formula & case & method & remark & initial-state component of the gallium 2p XPS chemical shift, referenced to the defect-free host [eV] \\
\hline
cubic GaSb & Sb vacancy complexed with a H interstitial, charge 0, atom: Ga with 3 Sb at 2.61 Å, 3.1 Å from the defect & r2SCAN ΔSCF & such values missed their lab check, which had only other elements; one k-point can split like atoms by about 0.3 eV & 0.48 \\